DFT results

Hf2 In3 Mg1 in Cmmm, No. 65 by r²SCAN => Hf 5d partial density of states at the Fermi level per eV per Hf atom 0.64, In 5s partial density of states at the Fermi level per eV per In atom 0.018, In 5p partial density of states at the Fermi level per eV per In atom 0.17
Al1 Ru1 Zr1 in Cmcm, No. 63 by r²SCAN => Zr 4d partial density of states at the Fermi level per eV per Zr atom 0.56, Ru 4d partial density of states at the Fermi level per eV per Ru atom 0.45, Al 3p partial density of states at the Fermi level per eV per Al atom 0.42
Ca3YMg4 in P4/mmm by r²SCAN => Ca 3d partial density of states at the Fermi level per eV per Ca atom 0.79, Y 4d partial density of states at the Fermi level per eV per Y atom 1.06
Cs2VI5Cl in Cm by r²SCAN+U+rVV10 => V 3d partial density of states at the Fermi level per eV per V atom 0.86, I 5p partial density of states at the Fermi level per eV per I atom 0.35, Cl 3p partial density of states at the Fermi level per eV per Cl atom 0.14
Al5 Ga1 Ru6 in Immm, No. 71 by r²SCAN => Ru 4d partial density of states at the Fermi level per eV per Ru atom 1.35, Ga 4s partial density of states at the Fermi level per eV per Ga atom 0.009, Ga 4p partial density of states at the Fermi level per eV per Ga atom 0.15, Al 3p partial density of states at the Fermi level per eV per Al atom 0.15
Co1 Ni1 Zr2 in P-1, No. 2 by r²SCAN => Zr 4d partial density of states at the Fermi level per eV per Zr atom 0.74, Co 3d partial density of states at the Fermi level per eV per Co atom 0.54, Ni 3d partial density of states at the Fermi level per eV per Ni atom 0.36
Hf4SnSi in P4/mcc by r²SCAN => Hf 5d partial density of states at the Fermi level per eV per Hf atom 0.47, Sn 5s partial density of states at the Fermi level per eV per Sn atom 0.013, Sn 5p partial density of states at the Fermi level per eV per Sn atom 0.089, Si 3p partial density of states at the Fermi level per eV per Si atom 0.085
Ni17 S18 in R-3m, No. 166 by r²SCAN => Ni 3d partial density of states at the Fermi level per eV per Ni atom 0.24, S 3p partial density of states at the Fermi level per eV per S atom 0.42
K1 P2 Pd2 in C2/m, No. 12 by r²SCAN => Pd 4d partial density of states at the Fermi level per eV per Pd atom 0.21, P 3p partial density of states at the Fermi level per eV per P atom 0.35
Ba2Te3 in I41/amd by r²SCAN+rVV10 => Ba 5d partial density of states at the Fermi level per eV per Ba atom 0.14, Te 5s partial density of states at the Fermi level per eV per Te atom 0.008, Te 5p partial density of states at the Fermi level per eV per Te atom 0.95
In3 Mg2 Ni3 in P63/mcm, No. 193 by r²SCAN => Ni 3d partial density of states at the Fermi level per eV per Ni atom 0.39, In 5s partial density of states at the Fermi level per eV per In atom 0.051, In 5p partial density of states at the Fermi level per eV per In atom 0.26
Mo1 Ni1 Pt2 in Pmmm, No. 47 by r²SCAN => Mo 4d partial density of states at the Fermi level per eV per Mo atom 0.99, Ni 3d partial density of states at the Fermi level per eV per Ni atom 0.93, Pt 5d partial density of states at the Fermi level per eV per Pt atom 0.38
La3 Rh1 Zn1 in Fmmm, No. 69 by r²SCAN => La 5d partial density of states at the Fermi level per eV per La atom 0.84, La 4f partial density of states at the Fermi level per eV per La atom 0.10, Rh 4d partial density of states at the Fermi level per eV per Rh atom 0.42, Zn 3d partial density of states at the Fermi level per eV per Zn atom 0.012
ordered Cu4Te0.5S2.5 in F-43m, No. 216 by r²SCAN => Cu 3d partial density of states at the Fermi level per eV per Cu atom 0.23, Te 5s partial density of states at the Fermi level per eV per Te atom 0.005, Te 5p partial density of states at the Fermi level per eV per Te atom 0.53, S 3p partial density of states at the Fermi level per eV per S atom 0.30
Cu3 Rh1 in Cmmm, No. 65 by r²SCAN => Rh 4d partial density of states at the Fermi level per eV per Rh atom 1.44, Cu 3d partial density of states at the Fermi level per eV per Cu atom 0.21
Y2ScZn3 in P-3m1 by r²SCAN => Y 4d partial density of states at the Fermi level per eV per Y atom 1.25, Sc 3d partial density of states at the Fermi level per eV per Sc atom 1.33, Zn 3d partial density of states at the Fermi level per eV per Zn atom 0.020
GdMn4Al8 in I4/mmm by r²SCAN => Gd 5d partial density of states at the Fermi level per eV per Gd atom 0.40, Gd 4f partial density of states at the Fermi level per eV per Gd atom 0.023, Mn 3d partial density of states at the Fermi level per eV per Mn atom 0.83, Al 3p partial density of states at the Fermi level per eV per Al atom 0.19
Ag1 La2 Zn1 in Pmm2, No. 25 by r²SCAN => La 5d partial density of states at the Fermi level per eV per La atom 0.94, La 4f partial density of states at the Fermi level per eV per La atom 0.12, Ag 4d partial density of states at the Fermi level per eV per Ag atom 0.062, Zn 3d partial density of states at the Fermi level per eV per Zn atom 0.012
Au1 Mg2 Pd9 in P4/mmm, No. 123 by r²SCAN => Pd 4d partial density of states at the Fermi level per eV per Pd atom 1.03, Au 5d partial density of states at the Fermi level per eV per Au atom 0.12
Hf3Zr3GeSb2 in P-62m by r²SCAN => Hf 5d partial density of states at the Fermi level per eV per Hf atom 0.32, Zr 4d partial density of states at the Fermi level per eV per Zr atom 0.37, Ge 4s partial density of states at the Fermi level per eV per Ge atom 0.006, Ge 4p partial density of states at the Fermi level per eV per Ge atom 0.041, Sb 5s partial density of states at the Fermi level per eV per Sb atom 0.002, Sb 5p partial density of states at the Fermi level per eV per Sb atom 0.044
As4 Bi4 Co1 Fe3 O24 in P-1, No. 2 by r²SCAN+U => O 2p partial density of states at the Fermi level per eV per O atom 0.12
Co2 Pd1 Sc4 in R-3m, No. 166 by r²SCAN => Sc 3d partial density of states at the Fermi level per eV per Sc atom 0.47, Co 3d partial density of states at the Fermi level per eV per Co atom 0.22, Pd 4d partial density of states at the Fermi level per eV per Pd atom 0.052
MgAgZn4 in F-43m by r²SCAN => Ag 4d partial density of states at the Fermi level per eV per Ag atom 0.055, Zn 3d partial density of states at the Fermi level per eV per Zn atom 0.006
Hf1 Ir1 Pt1 Sc1 in F-43m, No. 216 by r²SCAN => Sc 3d partial density of states at the Fermi level per eV per Sc atom 0.52, Hf 5d partial density of states at the Fermi level per eV per Hf atom 0.68, Ir 5d partial density of states at the Fermi level per eV per Ir atom 0.52, Pt 5d partial density of states at the Fermi level per eV per Pt atom 0.36